DFT results

| compound | symmetry | system | functional | result |
|---|---|---|---|---|
| MgY2F8 | C2/m, No. 12 | +1.5% uniaxial deformation along [010] | r²SCAN | static permittivity 8.5 |
| MnGe2I6 | C2/m | on the lattice of MgGe2I6 | HISS | calculated band gap 3.18 eV |